Relaxed structures from a DFT study of atomic H adsorbed on Al/Ni-terminated NiAl(110) precovered with 22.4 Ni per nm²

They can include metastable forms and reference structures, such as a clean host or a free molecule. Learned potentials proposed many of the starting structures, and made any amorphous part.

A slab (Al32HNi53, net moment 2.8 μB), relaxed in rev-vdW-DF2 with the first 32 atoms held:
86
Lattice="9.9787 0 0 -3.3262 9.408 0 0 0 22.5" pbc="T T F"
Ni 0 0 6
Al 2.495 0 6
Ni 4.989 0 6
Al 7.484 0 6
Al -0.832 2.352 6
Ni 1.663 2.352 6
Al 4.158 2.352 6
Ni 6.652 2.352 6
Ni -1.663 4.704 6
Al 0.832 4.704 6
Ni 3.326 4.704 6
Al 5.821 4.704 6
Al -2.495 7.056 6
Ni 0 7.056 6
Al 2.495 7.056 6
Ni 4.989 7.056 6
Al 0.832 1.176 8.037
Ni 3.326 1.176 8.037
Al 5.821 1.176 8.037
Ni 8.316 1.176 8.037
Ni 0 3.528 8.037
Al 2.495 3.528 8.037
Ni 4.989 3.528 8.037
Al 7.484 3.528 8.037
Al -0.832 5.88 8.037
Ni 1.663 5.88 8.037
Al 4.158 5.88 8.037
Ni 6.653 5.88 8.037
Ni -1.663 8.232 8.037
Al 0.832 8.232 8.037
Ni 3.326 8.232 8.037
Al 5.821 8.232 8.037
Ni -0.001 0 10
Al 4.16 2.385 10.007
Ni 6.653 2.351 10.001
Al 5.79 4.691 10.008
Al -2.46 7.071 10.009
Al -0.835 9.372 10.01
Al 7.494 0.014 10.061
Al 9.137 2.338 10.061
Ni 1.686 2.406 10.085
Ni -1.622 4.742 10.079
Al 0.846 4.729 10.114
Al 2.478 7.034 10.113
Ni 4.948 7.016 10.084
Ni 1.641 9.356 10.082
Ni 3.314 4.712 10.242
Ni 0.01 7.049 10.245
Ni 3.331 1.171 11.835
Ni 6.661 5.879 11.835
Al 0.849 1.164 11.973
Al 5.805 1.185 11.978
Ni -0.02 3.499 12.002
Ni 4.992 3.523 12.004
Al 7.469 3.541 11.974
Ni -1.658 8.23 12.022
Al 5.837 8.219 11.974
Ni 3.347 8.262 12
Ni 8.316 1.176 12.224
Ni 1.652 5.892 12.151
Al 2.504 3.468 12.461
Al -0.886 5.87 12.483
Al 4.221 5.89 12.463
Al 0.82 8.283 12.478
Ni 2.306 0.718 13.942
Ni 6.468 2.484 13.885
Ni 6.562 4.763 13.95
Ni 6.737 6.994 13.941
Ni -3.138 9.274 13.877
Ni 4.35 1.635 13.953
Ni 6.252 0.239 14.095
Ni 0.407 2.108 14.09
Ni 8.513 3.438 14.085
Ni 2.73 7.386 14.143
Ni 4.797 8.32 14.094
Ni 0.604 4.362 14.15
Ni 2.682 5.161 14.301
Ni 4.533 3.851 14.356
Ni 0.657 6.587 14.376
Ni -1.222 7.92 14.415
Ni 8.319 1.173 14.695
Ni 2.457 2.892 14.813
Ni -1.429 5.614 14.842
Ni 4.743 6.128 14.818
Ni 0.881 8.882 14.817
H -0.518 6.901 15.562

A slab (Al32HNi53), relaxed in rev-vdW-DF2 with the first 32 atoms held:
86
Lattice="9.9787 0 0 -3.3262 9.408 0 0 0 22.5" pbc="T T F"
Ni 0 0 6
Al 2.495 0 6
Ni 4.989 0 6
Al 7.484 0 6
Al -0.832 2.352 6
Ni 1.663 2.352 6
Al 4.158 2.352 6
Ni 6.652 2.352 6
Ni -1.663 4.704 6
Al 0.832 4.704 6
Ni 3.326 4.704 6
Al 5.821 4.704 6
Al -2.495 7.056 6
Ni 0 7.056 6
Al 2.495 7.056 6
Ni 4.989 7.056 6
Al 0.832 1.176 8.037
Ni 3.326 1.176 8.037
Al 5.821 1.176 8.037
Ni 8.316 1.176 8.037
Ni 0 3.528 8.037
Al 2.495 3.528 8.037
Ni 4.989 3.528 8.037
Al 7.484 3.528 8.037
Al -0.832 5.88 8.037
Ni 1.663 5.88 8.037
Al 4.158 5.88 8.037
Ni 6.653 5.88 8.037
Ni -1.663 8.232 8.037
Al 0.832 8.232 8.037
Ni 3.326 8.232 8.037
Al 5.821 8.232 8.037
Ni -0.001 0.008 10.014
Ni 6.653 2.349 9.999
Al 4.156 2.382 10.007
Al 5.792 4.691 10.004
Al -2.464 7.074 10.008
Al -0.838 9.38 10.012
Al 7.492 0.008 10.055
Al 9.14 2.34 10.058
Ni 1.683 2.401 10.094
Ni -1.619 4.748 10.079
Al 0.848 4.727 10.113
Al 2.479 7.034 10.108
Ni 4.95 7.016 10.087
Ni 1.635 9.353 10.082
Ni 3.316 4.71 10.235
Ni 0.008 7.052 10.253
Ni 3.325 1.178 11.847
Ni 6.658 5.875 11.833
Al 0.838 1.171 12.015
Al 5.797 1.184 11.97
Ni -0.01 3.49 12.001
Ni 4.995 3.526 11.993
Al 7.476 3.542 11.968
Ni -1.675 8.244 12.007
Al 5.843 8.225 11.985
Ni 3.346 8.255 12
Ni 1.671 5.89 12.138
Ni 8.294 1.172 12.167
Al 2.506 3.471 12.462
Al -0.883 5.872 12.477
Al 4.226 5.891 12.461
Al 0.821 8.291 12.485
Ni 6.482 2.477 13.865
Ni 6.769 6.984 13.944
Ni -3.101 9.251 13.943
Ni 2.337 0.71 13.97
Ni 4.371 1.624 13.966
Ni 6.59 4.757 13.956
Ni 6.253 0.226 14.076
Ni 8.528 3.44 14.076
Ni 0.623 4.366 14.135
Ni 4.806 8.306 14.083
Ni 0.432 2.117 14.168
Ni 2.748 7.378 14.158
Ni 4.558 3.85 14.337
Ni 2.7 5.158 14.309
Ni 0.681 6.58 14.337
Ni -1.165 7.885 14.33
Ni 8.309 1.169 14.651
Ni 2.497 2.898 14.817
Ni -1.39 5.62 14.828
Ni 4.767 6.118 14.811
Ni 0.895 8.853 14.84
H -0.131 0.93 15.231

A slab (Al32HNi53, net moment 2.8 μB), relaxed in rev-vdW-DF2 with the first 32 atoms held:
86
Lattice="9.9787 0 0 -3.3262 9.408 0 0 0 22.5" pbc="T T F"
Ni 0 0 6
Al 2.495 0 6
Ni 4.989 0 6
Al 7.484 0 6
Al -0.832 2.352 6
Ni 1.663 2.352 6
Al 4.158 2.352 6
Ni 6.652 2.352 6
Ni -1.663 4.704 6
Al 0.832 4.704 6
Ni 3.326 4.704 6
Al 5.821 4.704 6
Al -2.495 7.056 6
Ni 0 7.056 6
Al 2.495 7.056 6
Ni 4.989 7.056 6
Al 0.832 1.176 8.037
Ni 3.326 1.176 8.037
Al 5.821 1.176 8.037
Ni 8.316 1.176 8.037
Ni 0 3.528 8.037
Al 2.495 3.528 8.037
Ni 4.989 3.528 8.037
Al 7.484 3.528 8.037
Al -0.832 5.88 8.037
Ni 1.663 5.88 8.037
Al 4.158 5.88 8.037
Ni 6.653 5.88 8.037
Ni -1.663 8.232 8.037
Al 0.832 8.232 8.037
Ni 3.326 8.232 8.037
Al 5.821 8.232 8.037
Ni 0 0.004 10
Ni 6.649 2.346 10.008
Al 4.159 2.38 10.008
Al 5.789 4.688 10.006
Al -2.464 7.07 10.006
Al -0.829 9.38 10.009
Al 7.493 0.017 10.066
Al 9.134 2.338 10.065
Ni 1.683 2.405 10.081
Ni -1.623 4.743 10.083
Al 0.846 4.728 10.107
Al 2.479 7.037 10.111
Ni 4.946 7.016 10.081
Ni 1.645 9.36 10.091
Ni 3.316 4.711 10.238
Ni 0.009 7.052 10.235
Ni 3.333 1.18 11.85
Ni 6.649 5.88 11.835
Al 0.85 1.173 11.974
Al 5.799 1.173 12.009
Ni -0.017 3.508 12.002
Ni 4.993 3.51 11.993
Al 7.468 3.54 11.976
Ni -1.67 8.242 11.995
Al 5.833 8.221 11.97
Ni 3.341 8.268 12.008
Ni 1.662 5.874 12.129
Ni 8.311 1.175 12.238
Al 2.509 3.468 12.469
Al -0.895 5.874 12.459
Al 4.216 5.888 12.465
Al 0.816 8.286 12.456
Ni 6.472 2.494 13.877
Ni 6.734 7 13.948
Ni -3.139 9.282 13.87
Ni 2.3 0.73 13.957
Ni 4.347 1.647 14.022
Ni 6.563 4.772 13.956
Ni 0.41 2.122 14.089
Ni 8.511 3.447 14.092
Ni 4.796 8.333 14.083
Ni 6.263 0.246 14.179
Ni 0.592 4.377 14.166
Ni 2.726 7.394 14.154
Ni 4.518 3.879 14.314
Ni 2.666 5.178 14.309
Ni 0.646 6.598 14.297
Ni -1.212 7.911 14.333
Ni 8.337 1.186 14.707
Ni 2.446 2.916 14.826
Ni -1.415 5.639 14.816
Ni 4.736 6.144 14.819
Ni 0.849 8.842 14.833
H 5.102 0.781 15.273

A slab (Al32HNi53), relaxed in rev-vdW-DF2 with the first 32 atoms held:
86
Lattice="9.9787 0 0 -3.3262 9.408 0 0 0 22.5" pbc="T T F"
Ni 0 0 6
Al 2.495 0 6
Ni 4.989 0 6
Al 7.484 0 6
Al -0.832 2.352 6
Ni 1.663 2.352 6
Al 4.158 2.352 6
Ni 6.652 2.352 6
Ni -1.663 4.704 6
Al 0.832 4.704 6
Ni 3.326 4.704 6
Al 5.821 4.704 6
Al -2.495 7.056 6
Ni 0 7.056 6
Al 2.495 7.056 6
Ni 4.989 7.056 6
Al 0.832 1.176 8.037
Ni 3.326 1.176 8.037
Al 5.821 1.176 8.037
Ni 8.316 1.176 8.037
Ni 0 3.528 8.037
Al 2.495 3.528 8.037
Ni 4.989 3.528 8.037
Al 7.484 3.528 8.037
Al -0.832 5.88 8.037
Ni 1.663 5.88 8.037
Al 4.158 5.88 8.037
Ni 6.653 5.88 8.037
Ni -1.663 8.232 8.037
Al 0.832 8.232 8.037
Ni 3.326 8.232 8.037
Al 5.821 8.232 8.037
Ni 9.973 -0.001 10.002
Ni 6.655 2.344 10.001
Al 4.16 2.385 10.01
Al 5.796 4.69 10.008
Al -2.461 7.07 10.005
Al -0.834 9.377 10.004
Al 7.487 0.001 10.075
Al 9.136 2.334 10.058
Ni 1.687 2.409 10.084
Ni -1.615 4.743 10.08
Al 0.853 4.732 10.11
Al 2.482 7.038 10.117
Ni 4.948 7.014 10.088
Ni 1.641 9.356 10.08
Ni 3.323 4.712 10.233
Ni 0.014 7.053 10.241
Ni 3.326 1.167 11.838
Ni 6.666 5.88 11.836
Al 0.848 1.172 11.976
Al 5.801 1.182 11.97
Ni -0.016 3.499 11.989
Ni 5.001 3.53 12.001
Al 7.48 3.542 11.972
Ni -1.659 8.241 11.995
Ni 3.328 8.23 12.049
Al 5.842 8.217 11.973
Ni 1.657 5.898 12.137
Ni 8.31 1.166 12.222
Al 2.513 3.477 12.452
Al -0.871 5.882 12.469
Al 4.227 5.897 12.475
Al 0.826 8.286 12.508
Ni 4.357 1.653 13.943
Ni 6.48 2.493 13.868
Ni -3.128 9.286 13.875
Ni 2.313 0.735 13.956
Ni 6.577 4.771 13.951
Ni 6.757 7.005 13.952
Ni 6.253 0.259 14.081
Ni 0.418 2.127 14.098
Ni 8.524 3.45 14.092
Ni 0.614 4.392 14.115
Ni 4.809 8.329 14.081
Ni 4.547 3.868 14.348
Ni 2.7 5.181 14.292
Ni -1.185 7.917 14.325
Ni 0.678 6.602 14.409
Ni 2.763 7.424 14.354
Ni 8.331 1.187 14.682
Ni 2.469 2.912 14.803
Ni -1.408 5.641 14.801
Ni 4.768 6.137 14.828
Ni 0.869 8.912 14.865
H 1.522 7.538 15.546
